DFT results

orthorhombic LaYB8 (space group Cmmm, No. 65); DFT-PBE; bulk modulus: 174 GPa